Relaxed structures from a DFT study of Si on Ga's site at the Sb core of the 90° Shockley partial in GaSb (F-43m)

They can include metastable forms and reference structures, such as a clean host or a free molecule. Learned potentials proposed many of the starting structures, and made any amorphous part.

The defect in the dipole's cell (Ga287Sb288Si, charge -2, net moment 1 μB), relaxed in r2SCAN:
576
Lattice="21.2393 -21.3152 0.0118 23.7565 21.3152 -0.032 0 0 17.3492" pbc="T T T"
Sb 22.119 -18.209 0.012
Ga 24.593 -17.308 0.009
Sb 24.486 -14.652 0.004
Ga 19.453 -13.785 0.007
Sb 11.875 -11.143 0.01
Sb 19.428 -11.118 0.004
Ga 21.94 -10.223 0.001
Sb 21.978 -7.562 0.003
Ga 24.486 -6.661 -0.002
Ga 31.923 -6.692 -0.003
Ga 9.308 -6.631 0.011
Sb 31.988 -4.054 0.003
Sb 39.205 -4.113 -0.002
Sb 9.219 -3.964 0.015
Sb 24.606 -4.003 0.002
Ga 34.472 -3.207 0.046
Ga 4.158 -3.104 0.013
Ga 19.656 -3.121 -0.002
Ga 27.114 -3.096 -0.007
Sb 20.005 -0.472 -0.002
Sb 41.341 -0.463 -0.011
Sb 27.397 -0.444 -0.002
Ga 1.26 0.452 0.037
Sb 38.331 2.931 -0.013
Sb 22.843 3.096 -0.005
Sb 30.384 3.088 -0.003
Sb 15.511 3.232 -0.005
Ga 32.991 3.907 0.027
Ga 17.991 4.05 -0.004
Ga 25.368 4.003 -0.001
Sb 33.058 6.596 0.01
Sb 18.064 6.682 -0.006
Sb 25.493 6.662 -0.007
Ga 28.015 7.548 -0.002
Ga 35.605 7.462 -0.016
Ga 20.548 7.56 -0.011
Sb 20.575 10.206 -0.011
Sb 28.058 10.212 -0.009
Ga 15.611 11.052 0.006
Ga 23.062 11.104 -0.016
Ga 30.577 11.095 0
Sb 15.584 13.683 0.031
Sb 23.029 13.758 -0.019
Sb 30.557 13.765 -0.013
Ga 18.055 14.568 -0.011
Ga 25.519 14.653 -0.019
Sb 25.422 17.309 -0.024
Ga 20.388 18.164 -0.017
Sb 34.894 -0.612 0.138
Sb 3.795 -0.447 0.1
Ga 8.605 0.43 0.073
Ga 14.944 0.673 0.341
Ga 12.656 0.663 1.34
Sb 13.23 -3.873 1.998
Sb 11.871 3.156 2.02
Sb 28.191 -14.613 2.148
Sb 30.634 -11.079 2.135
Ga 33.136 -10.255 2.148
Sb 33.132 -7.629 2.149
Ga 13.174 -6.565 2.088
Ga 15.859 -3.056 2.139
Ga 38.034 -3.132 2.15
Sb 31.08 -0.482 2.111
Sb 37.547 -0.523 2.051
Ga 7.03 4.062 2.118
Ga 14.281 4.15 2.127
Sb 36.881 6.496 2.137
Ga 9.418 7.608 2.09
Ga 21.769 14.635 2.148
Sb 21.668 17.289 2.143
Ga 24.135 18.19 2.14
Sb 23.798 20.849 2.145
Sb 18.378 -18.204 2.183
Ga 20.868 -17.302 2.18
Sb 20.743 -14.65 2.173
Ga 15.637 -13.832 2.175
Ga 23.237 -13.759 2.168
Sb 15.643 -11.137 2.164
Sb 23.198 -11.104 2.166
Ga 10.622 -10.188 2.181
Ga 18.165 -10.228 2.176
Ga 25.688 -10.2 2.166
Sb 18.208 -7.552 2.183
Sb 25.718 -7.55 2.165
Sb 10.637 -7.484 2.172
Ga 20.737 -6.67 2.175
Ga 28.214 -6.664 2.153
Ga 35.602 -6.737 2.219
Sb 5.465 -3.968 2.191
Sb 20.862 -4.007 2.185
Sb 28.312 -4.012 2.155
Ga 23.39 -3.102 2.172
Ga 30.807 -3.132 2.161
Ga 7.972 -3.023 2.227
Sb 16.407 -0.439 2.241
Sb 23.672 -0.448 2.188
Ga 18.901 0.435 2.201
Ga 26.199 0.466 2.165
Ga 42.538 0.468 2.165
Sb 34.261 2.945 2.199
Sb 4.596 3.103 2.168
Sb 19.142 3.091 2.167
Sb 26.601 3.108 2.171
Ga 36.906 3.759 2.17
Ga 21.637 3.993 2.169
Ga 29.168 3.984 2.183
Sb 21.759 6.649 2.16
Sb 29.273 6.654 2.17
Sb 14.347 6.761 2.159
Ga 31.824 7.503 2.192
Ga 16.844 7.559 2.163
Ga 24.257 7.557 2.162
Sb 16.856 10.189 2.168
Sb 24.304 10.217 2.157
Sb 31.86 10.197 2.169
Ga 19.334 11.079 2.161
Ga 26.808 11.116 2.158
Sb 19.301 13.721 2.16
Sb 26.791 13.779 2.154
Ga 29.299 14.682 2.159
Sb 35.59 -4.104 2.256
Ga 33.645 0.308 2.305
Ga 5.098 0.461 2.251
Sb 7.687 -0.358 2.413
Sb 12.666 -0.384 3.869
Ga 12.083 -2.982 4.221
Ga 38.873 0.426 4.172
Ga 10.668 4.116 4.218
Sb 10.654 6.745 4.244
Ga 24.598 -17.306 4.349
Sb 16.972 -14.657 4.34
Sb 24.478 -14.656 4.339
Ga 19.48 -13.765 4.342
Ga 26.956 -13.762 4.331
Sb 11.881 -11.14 4.34
Sb 19.448 -11.105 4.339
Sb 26.909 -11.116 4.33
Ga 14.389 -10.181 4.322
Ga 21.955 -10.217 4.337
Ga 29.391 -10.238 4.312
Sb 21.993 -7.559 4.337
Sb 29.39 -7.608 4.321
Sb 14.41 -7.483 4.297
Ga 31.889 -6.819 4.315
Ga 24.497 -6.655 4.333
Ga 16.955 -6.622 4.35
Ga 9.393 -6.51 4.35
Sb 31.897 -4.206 4.309
Sb 39.23 -4.055 4.321
Sb 24.619 -4.001 4.333
Ga 4.124 -3.113 4.345
Ga 27.127 -3.102 4.324
Sb 3.766 -0.454 4.348
Sb 27.402 -0.451 4.324
Sb 41.385 -0.473 4.321
Ga 29.917 0.416 4.282
Ga 1.254 0.456 4.331
Sb 30.429 3.05 4.346
Sb 15.427 3.098 4.272
Sb 22.85 3.099 4.34
Sb 38.34 3.052 4.325
Sb 8.202 3.231 4.323
Ga 17.916 3.974 4.327
Ga 25.374 4.009 4.337
Ga 40.833 4.001 4.312
Sb 18.033 6.626 4.326
Sb 25.504 6.673 4.33
Ga 20.521 7.525 4.327
Ga 35.626 7.465 4.312
Ga 13.127 7.612 4.326
Ga 28.026 7.571 4.329
Sb 13.121 10.235 4.327
Sb 20.562 10.176 4.323
Sb 28.083 10.242 4.324
Ga 15.622 11.055 4.334
Ga 23.046 11.091 4.323
Ga 30.608 11.147 4.325
Sb 15.606 13.683 4.348
Sb 23.018 13.747 4.318
Sb 30.622 13.834 4.32
Ga 18.061 14.615 4.323
Ga 25.505 14.643 4.318
Sb 25.398 17.299 4.314
Ga 20.436 18.185 4.318
Sb 22.122 -18.207 4.35
Sb 17.044 -3.948 4.362
Sb 9.42 -3.797 4.355
Ga 34.326 -3.279 4.439
Ga 19.619 -3.098 4.351
Sb 19.962 -0.449 4.436
Ga 15.15 0.424 4.39
Ga 22.502 0.449 4.389
Ga 33.067 3.847 4.395
Sb 33.087 6.558 4.368
Ga 8.796 0.666 4.688
Sb 33.872 -0.684 4.847
Ga 11.076 0.654 5.694
Sb 31.259 -0.631 6.294
Sb 37.763 -0.492 6.367
Sb 11.815 3.146 6.367
Ga 9.425 7.585 6.434
Sb 18.364 -18.209 6.522
Ga 20.855 -17.309 6.522
Sb 20.741 -14.652 6.517
Sb 28.185 -14.608 6.517
Ga 15.696 -13.759 6.507
Ga 23.236 -13.765 6.513
Sb 15.672 -11.086 6.49
Sb 23.194 -11.108 6.509
Sb 30.634 -11.093 6.478
Ga 10.625 -10.19 6.509
Ga 18.193 -10.206 6.506
Ga 25.685 -10.209 6.498
Ga 33.121 -10.232 6.508
Sb 25.711 -7.56 6.503
Sb 33.118 -7.608 6.511
Sb 10.637 -7.489 6.514
Sb 18.232 -7.543 6.501
Ga 35.612 -6.792 6.531
Ga 20.758 -6.663 6.505
Ga 28.207 -6.686 6.494
Ga 13.17 -6.567 6.488
Sb 5.436 -3.999 6.505
Sb 20.885 -4.006 6.503
Sb 28.287 -4.042 6.499
Sb 13.218 -3.873 6.478
Ga 30.781 -3.221 6.464
Ga 37.984 -3.158 6.473
Ga 7.932 -3.053 6.503
Ga 23.415 -3.103 6.506
Sb 23.756 -0.455 6.523
Ga 26.273 0.467 6.512
Ga 42.581 0.463 6.485
Sb 4.589 3.115 6.511
Sb 19.111 3.083 6.505
Sb 26.615 3.116 6.502
Ga 14.299 4.011 6.458
Ga 21.62 3.983 6.5
Ga 29.173 3.995 6.487
Ga 37.037 3.96 6.508
Ga 7.036 4.072 6.519
Sb 21.749 6.643 6.498
Sb 36.946 6.632 6.49
Sb 14.324 6.662 6.477
Sb 29.276 6.663 6.494
Ga 16.815 7.523 6.49
Ga 24.25 7.549 6.494
Ga 31.82 7.53 6.503
Sb 16.845 10.162 6.495
Sb 24.298 10.208 6.491
Sb 31.858 10.215 6.493
Ga 19.326 11.063 6.486
Ga 26.801 11.103 6.49
Sb 19.306 13.708 6.477
Sb 26.778 13.763 6.486
Ga 21.774 14.635 6.489
Ga 29.282 14.659 6.481
Sb 21.682 17.288 6.487
Ga 24.147 18.202 6.49
Sb 23.866 20.868 6.5
Sb 35.585 -4.169 6.56
Ga 15.81 -3.015 6.555
Sb 7.342 -0.435 6.608
Ga 18.659 0.442 6.593
Ga 4.862 0.453 6.558
Sb 34.518 3.027 6.569
Sb 16.058 -0.353 6.742
Ga 35.298 0.445 6.753
Sb 11.071 -0.415 8.201
Ga 11.714 -3.01 8.549
Ga 29.415 -10.193 8.648
Sb 14.447 -7.527 8.636
Sb 39.225 -4.099 8.622
Sb 27.562 -0.45 8.623
Sb 41.399 -0.474 8.644
Ga 30.165 0.438 8.584
Ga 38.896 0.399 8.57
Sb 30.469 3.09 8.629
Ga 10.681 4.094 8.556
Sb 10.643 6.722 8.603
Ga 13.126 7.573 8.643
Ga 18.064 14.578 8.638
Ga 20.418 18.178 8.647
Sb 22.116 -18.208 8.697
Ga 24.59 -17.307 8.691
Sb 16.965 -14.654 8.683
Sb 24.486 -14.65 8.683
Ga 19.474 -13.76 8.686
Ga 26.952 -13.711 8.675
Sb 11.882 -11.114 8.686
Sb 19.443 -11.096 8.682
Sb 26.923 -11.07 8.671
Ga 14.404 -10.207 8.664
Ga 21.953 -10.209 8.679
Sb 21.992 -7.549 8.681
Sb 29.439 -7.549 8.663
Ga 16.985 -6.654 8.673
Ga 24.502 -6.652 8.676
Ga 31.933 -6.683 8.68
Ga 9.309 -6.632 8.686
Sb 9.218 -3.964 8.69
Sb 17.109 -3.993 8.668
Sb 24.628 -3.993 8.679
Sb 31.987 -4.037 8.673
Ga 4.16 -3.103 8.693
Ga 19.661 -3.114 8.677
Ga 27.144 -3.089 8.67
Sb 20.012 -0.467 8.678
Ga 22.531 0.448 8.669
Ga 1.273 0.454 8.738
Sb 38.336 3.035 8.672
Sb 8.264 3.11 8.657
Sb 22.845 3.098 8.668
Sb 15.508 3.232 8.67
Ga 33.078 3.902 8.684
Ga 25.369 4.006 8.663
Ga 40.827 3.997 8.668
Ga 17.985 4.053 8.67
Sb 33.091 6.598 8.659
Sb 18.06 6.685 8.665
Sb 25.493 6.666 8.664
Ga 35.626 7.502 8.658
Ga 20.543 7.564 8.663
Ga 28.015 7.55 8.66
Sb 13.12 10.201 8.652
Sb 20.573 10.21 8.661
Sb 28.059 10.214 8.66
Ga 15.618 11.031 8.665
Ga 23.06 11.105 8.66
Ga 30.577 11.102 8.661
Sb 15.603 13.656 8.679
Sb 23.031 13.758 8.659
Sb 30.556 13.77 8.656
Ga 25.52 14.655 8.659
Sb 25.425 17.311 8.657
Ga 34.501 -3.269 8.782
Sb 3.804 -0.446 8.788
Ga 8.6 0.429 8.752
Ga 14.938 0.673 9.016
Sb 35.018 -0.68 9.159
Ga 12.652 0.663 10.016
Sb 37.618 -0.669 10.629
Sb 13.23 -3.871 10.675
Sb 11.87 3.155 10.695
Sb 28.188 -14.615 10.826
Ga 23.236 -13.757 10.848
Sb 15.647 -11.125 10.843
Sb 23.203 -11.101 10.845
Sb 30.626 -11.084 10.815
Ga 33.12 -10.255 10.832
Ga 25.694 -10.193 10.844
Sb 33.113 -7.628 10.844
Sb 25.731 -7.542 10.843
Ga 13.175 -6.562 10.767
Ga 28.229 -6.649 10.834
Sb 28.34 -3.995 10.838
Ga 38.013 -3.281 10.806
Ga 15.858 -3.055 10.815
Ga 23.407 -3.096 10.846
Sb 31.176 -0.474 10.845
Sb 23.737 -0.447 10.841
Ga 26.298 0.455 10.799
Ga 42.514 0.452 10.837
Sb 4.596 3.102 10.846
Sb 19.14 3.097 10.84
Sb 26.62 3.107 10.819
Ga 36.898 3.816 10.828
Ga 21.636 3.998 10.839
Ga 29.184 3.975 10.812
Ga 7.029 4.061 10.796
Ga 14.28 4.149 10.803
Sb 36.877 6.535 10.823
Sb 21.757 6.654 10.833
Sb 29.282 6.65 10.818
Sb 14.347 6.759 10.834
Ga 31.824 7.523 10.83
Ga 9.414 7.604 10.768
Ga 16.845 7.556 10.836
Ga 24.257 7.559 10.833
Sb 16.856 10.184 10.839
Sb 24.302 10.218 10.833
Sb 31.859 10.211 10.826
Ga 19.331 11.085 10.83
Ga 26.808 11.114 10.83
Sb 19.295 13.728 10.824
Sb 26.79 13.777 10.831
Ga 21.767 14.632 10.824
Ga 29.299 14.68 10.834
Sb 21.665 17.281 10.815
Ga 24.129 18.192 10.819
Sb 23.784 20.85 10.84
Sb 18.365 -18.212 10.864
Ga 20.855 -17.304 10.864
Sb 20.741 -14.65 10.854
Ga 15.641 -13.817 10.85
Ga 10.625 -10.185 10.862
Ga 18.17 -10.22 10.853
Sb 10.639 -7.483 10.851
Sb 18.214 -7.545 10.86
Ga 35.613 -6.855 10.88
Ga 20.744 -6.664 10.851
Sb 35.596 -4.252 10.945
Sb 5.463 -3.97 10.87
Sb 20.875 -4.001 10.859
Ga 30.844 -3.121 10.856
Ga 7.971 -3.026 10.905
Sb 16.406 -0.437 10.914
Ga 18.897 0.44 10.873
Ga 5.098 0.459 10.94
Sb 34.253 3.01 10.904
Sb 7.687 -0.36 11.095
Ga 33.668 0.398 11.136
Sb 12.667 -0.385 12.544
Ga 12.083 -2.982 12.898
Sb 41.247 -0.489 12.95
Sb 15.429 3.098 12.946
Ga 10.669 4.113 12.894
Sb 10.653 6.741 12.919
Sb 22.127 -18.208 13.025
Ga 24.602 -17.301 13.025
Sb 16.94 -14.692 13.016
Sb 24.483 -14.649 13.016
Ga 19.454 -13.785 13.019
Ga 26.962 -13.746 13.009
Sb 11.881 -11.145 13.027
Sb 19.437 -11.121 13.015
Sb 26.924 -11.096 13.007
Ga 14.385 -10.186 13.003
Ga 21.948 -10.224 13.013
Ga 29.406 -10.201 12.991
Sb 21.994 -7.563 13.012
Sb 29.426 -7.56 13.004
Sb 14.41 -7.487 12.976
Ga 24.5 -6.652 13.009
Ga 31.918 -6.709 13.012
Ga 16.954 -6.624 13.026
Ga 9.393 -6.512 13.028
Sb 31.98 -4.074 13.024
Sb 39.226 -4.081 13.011
Sb 24.632 -3.996 13.008
Sb 17.045 -3.949 13.036
Sb 9.42 -3.799 13.031
Ga 4.118 -3.117 13.025
Ga 19.62 -3.096 13.021
Ga 27.145 -3.091 13.008
Sb 3.753 -0.458 13.034
Sb 27.445 -0.44 12.999
Ga 38.642 0.333 12.998
Ga 22.521 0.447 13.033
Ga 1.235 0.451 13.021
Ga 29.965 0.465 12.995
Sb 38.262 2.992 12.987
Sb 22.857 3.099 13.003
Sb 30.398 3.101 13.01
Sb 8.204 3.228 12.998
Ga 17.917 3.979 13.003
Ga 25.384 4.003 12.995
Ga 40.776 3.957 12.987
Sb 18.032 6.633 13.005
Sb 33.059 6.627 13.023
Sb 25.508 6.668 12.995
Ga 20.52 7.531 13.001
Ga 35.617 7.458 13.007
Ga 13.126 7.608 13.001
Ga 28.033 7.56 12.991
Sb 13.12 10.229 13.002
Sb 20.557 10.184 12.998
Sb 28.085 10.234 12.992
Ga 15.626 11.028 13.017
Ga 23.044 11.092 13.001
Ga 30.609 11.141 12.996
Sb 15.611 13.645 13.036
Sb 23.011 13.748 12.998
Sb 30.622 13.829 12.994
Ga 18.057 14.595 12.999
Ga 25.501 14.641 12.995
Sb 25.39 17.297 12.992
Ga 20.42 18.184 12.98
Ga 34.444 -3.192 13.085
Sb 19.974 -0.448 13.095
Ga 15.151 0.425 13.063
Ga 32.99 3.954 13.057
Sb 34.947 -0.621 13.189
Ga 8.8 0.664 13.365
Ga 11.08 0.654 14.37
Sb 11.817 3.146 15.042
Ga 42.477 0.441 15.116
Ga 14.302 4.009 15.132
Ga 9.426 7.586 15.107
Sb 18.356 -18.221 15.175
Ga 20.852 -17.316 15.188
Sb 20.733 -14.66 15.188
Sb 28.187 -14.607 15.191
Ga 15.625 -13.841 15.18
Ga 23.231 -13.765 15.186
Sb 15.64 -11.145 15.165
Sb 23.196 -11.107 15.183
Sb 30.633 -11.093 15.151
Ga 10.622 -10.193 15.191
Ga 18.164 -10.242 15.179
Ga 25.688 -10.198 15.173
Ga 33.117 -10.231 15.176
Sb 18.217 -7.57 15.174
Sb 33.117 -7.607 15.183
Sb 10.636 -7.491 15.192
Sb 25.722 -7.545 15.178
Ga 35.611 -6.801 15.207
Ga 20.743 -6.679 15.176
Ga 28.218 -6.651 15.172
Ga 13.169 -6.569 15.164
Sb 35.604 -4.193 15.228
Sb 5.436 -4.006 15.179
Sb 20.875 -4.018 15.172
Sb 28.325 -4 15.182
Sb 13.219 -3.875 15.153
Ga 38.019 -3.183 15.187
Ga 7.931 -3.055 15.177
Ga 23.405 -3.11 15.173
Ga 30.824 -3.118 15.185
Ga 15.811 -3.015 15.228
Sb 23.736 -0.46 15.182
Sb 31.122 -0.476 15.172
Ga 4.867 0.452 15.23
Ga 26.244 0.47 15.164
Sb 34.219 2.947 15.211
Sb 4.595 3.114 15.183
Sb 19.117 3.083 15.176
Sb 26.598 3.116 15.175
Ga 36.864 3.737 15.169
Ga 21.628 3.98 15.169
Ga 29.148 4.006 15.177
Ga 7.039 4.073 15.192
Sb 36.873 6.482 15.178
Sb 21.752 6.642 15.169
Sb 14.327 6.659 15.15
Sb 29.266 6.671 15.173
Ga 16.816 7.525 15.174
Ga 24.256 7.542 15.166
Ga 31.806 7.541 15.191
Sb 16.844 10.164 15.189
Sb 24.299 10.202 15.164
Sb 31.851 10.222 15.175
Ga 19.324 11.065 15.168
Ga 26.805 11.094 15.163
Sb 19.295 13.71 15.165
Sb 26.778 13.756 15.159
Ga 21.761 14.64 15.168
Ga 29.283 14.65 15.157
Sb 21.66 17.299 15.161
Ga 24.13 18.201 15.164
Sb 23.796 20.863 15.171
Sb 37.516 -0.578 15.255
Sb 7.345 -0.437 15.282
Ga 33.675 0.289 15.289
Ga 18.667 0.442 15.257
Sb 16.064 -0.353 15.412
Sb 11.076 -0.415 16.874
Ga 11.716 -3.011 17.222
Ga 10.683 4.094 17.229
Ga 26.952 -13.713 17.347
Sb 26.921 -11.073 17.344
Ga 14.393 -10.225 17.335
Ga 29.411 -10.196 17.319
Sb 29.432 -7.555 17.335
Sb 14.442 -7.541 17.308
Ga 16.978 -6.664 17.345
Sb 17.104 -4 17.34
Si 38.839 0.318 17.325
Ga 22.52 0.447 17.336
Ga 29.913 0.455 17.304
Sb 8.267 3.11 17.329
Ga 40.825 3.955 17.325
Sb 10.645 6.722 17.275
Ga 13.129 7.57 17.313
Sb 13.123 10.197 17.317
Sb 16.938 -14.694 17.352
